Calculated properties

Q: What does PBE+D3(BJ) give for a substitutional arsenic impurity at the sulfur site (As_S) (site 1 of 4) in W3MoS8 in Pmm2 (1 of 16 replaced)?
A: The lattice parameter a is 3.170 angstrom, the unit-cell parameter b is 11.98 angstrom, the c-axis length is 5.488 angstrom, the average distance from the impurity site to the 3 nearest atoms is 2.528 angstrom and the ΔV_atom/V_atom is -0.216 %.

Task: estimate the HSE06 hybrid DFT result for CaY2Te2Se2 in P2/m.
Answer: calculated energy gap 1.65 eV

Q: What does PET-OMAD-S (machine-learned potential) give for In3Ga3P3SbAs2 in Cm?
A: The isotropic aggregate V_P is 4.357 km/s, the transverse sound velocity v_t of the polycrystalline aggregate is 2.357 km/s and the Debye temperature (elastic) is 268.1 K.

Q: What does DFT (PBE) give for W3Mo2(100) surface in C2/m (film thickness 13.0 Å)?
A: The γ_surf is 3.38 J m-2.

Q: What does DFT (PBEsol) give for InAlPAs in Pmm2?
A: The lattice parameter a is 4.077 angstrom, the unit-cell parameter b is 4.086 angstrom and the c-axis length is 17.30 angstrom.

Q: What does PBE+D3(BJ) give for a sheet of rhombohedral bismuth(III) selenide in R-3m (2 ML)?
A: The cleavage energy E_cl is 0.41 J m-2.

Task: estimate the DFT (PBE) result for AgFeAs in P4/nmm (remark: doubtful).
Answer: average DOS within approximately ±0.2 eV of the Fermi level 0.458 states/eV per atom

Q: What does DFT (PBEsol) give for HgZnSe2 in P3m1 (remark: without LO-TO splitting)?
A: The highest phonon wavenumber at q = 0 (without LO–TO splitting) is 208 cm-1.

Task: estimate the DFT (PBEsol) result for L11 NiCu in R-3m.
Answer: Fermi velocity averaged over the Fermi surface 3.557 10⁵ m/s and largest on-site spin moment 0.227 μ_B

Q: What does SevenNet-0 (machine-learned potential) give for a substitutional selenium impurity at the antimony site (Se_Sb) in Ga3PAsSb in P3m1 (1 of 4 replaced)?
A: The ΔE_sub is -1.06 eV.

Task: estimate the r²SCAN+rVV10 result for Hf3TiCN3 in P4mm.
Answer: average DOS within approximately ±0.2 eV of the Fermi level 0.314 states/eV per atom

Q: What does PBE+D3 give for the (110) surface of H4NBr in P-43m (14.0 Å film)?
A: The E_vac − E_CBM is 1.48 eV.

Q: What does DFT (PBE) give for the (111) surface of Li2O in Fm-3m (10.7 Å film)?
A: The γ_surf is 0.53 J m-2.

Task: estimate the DFT (PBEsol) result for Hf2Nb2C2PN in I4/mmm.
Answer: average DOS within approximately ±0.4 eV of the Fermi level 0.400 states/eV per atom

Q: What does DFT (PBE) give for a (001) film of NiH (about 9 Å thick)?
A: The lattice parameter a is 2.631 angstrom and the thickness excluding van der Waals radii is 7.777 angstrom.

Q: What does r²SCAN0 give for a substitutional tin impurity at the aluminum site (Sn_Al) in scandium aluminate in R3c (1 of 8 replaced)?
A: The calculated maximum gap around the Fermi energy is 4.162 eV, the calculated E_LUMO − E_HOMO is 2.384 eV, the net magnetic moment of the simulation cell (spin only) is 1 μ_B and the largest on-site spin moment is 0.307 μ_B.

Q: What does PET-MAD-S 1.6 (machine-learned potential) give for Pb5S4Se in I4/mmm (remark: without LO-TO splitting)?
A: The highest phonon wavenumber at q = 0 (without LO–TO splitting) is 223 cm-1.

Q: What does rigid-ion Morse (force field) give for MgZr2O5 in Cmcm (remark: without LO-TO splitting)?
A: The highest phonon wavenumber at q = 0 (without LO–TO splitting) is 899 cm-1.

Q: What does rSCAN give for a neutral aluminum vacancy (V_Al) (5-fold site) in AlBN2 in Cm (-0.5% biaxial strain in the (001) plane of the ordered structure, 32-atom supercell)?
A: The net magnetic moment of the simulation cell (spin only) is 1 μ_B and the largest on-site spin moment is 0.467 μ_B.

Q: What does PET-OMat-S (machine-learned potential) give for ZrV2W3Si3 in Amm2?
A: The average volume per atom is 15.2 A^3/atom.

Q: What does PET-OMat-S+D3(BJ) (machine-learned potential) give for the (010) surface of AuCuIn2O4 in C2/m (8.3 Å film)?
A: The γ_surf is 1.13 J m-2.

Q: What does r2SCAN meta-GGA give for TiTaRu2(110) surface in P4/mmm (film thickness 8.7 Å)?
A: The average DOS within approximately ±0.2 eV of the Fermi level is 0.612 states/eV per atom.

Q: What does MACE-MPA-0 (machine-learned potential) give for a substitutional titanium impurity at the manganese site (Ti_Mn) (next to 4 Ni and 8 Pd) in Mn2Pd3Ni3 in P-4m2 (1 of 8 replaced)?
A: The ΔE_sub is -1.61 eV.

Task: estimate the MACE-MPA-0 (machine-learned potential) result for GaAlIn2O6 in Pm.
Answer: highest zone-center phonon frequency of the computed cell 751.8 cm-1 and ΔE_mix vs. Pm GaAl3O6 and Pm GaIn3O6 89.63 meV per atom